DFT results

Task: estimate the SevenNet-l3i5 (machine-learned potential) result for Al₃Cu₂NiScY₂ [Amm2] (remark: without LO-TO splitting).
Answer: maximum zone-center phonon frequency (no LO-TO splitting) 309 cm^-1

Task: estimate the r²SCAN result for Al₂ZnAgY [I4mm] (remark: without LO-TO splitting).
Answer: maximum zone-center phonon frequency (no LO-TO splitting) 293 cm^-1

Q: What does GGA-PBEsol give for full-Heusler AlFe₂Nb [Fm-3m] (biaxial ε_∥ = -1%, (110) plane) (remark: without LO-TO splitting)?
A: The maximum zone-center phonon frequency (no LO-TO splitting) is 359 cm^-1.

Task: estimate the GGA-PBEsol result for CdNa₂GeS₄ [I-4] (remark: without LO-TO splitting).
Answer: maximum zone-center phonon frequency (no LO-TO splitting) 382 cm^-1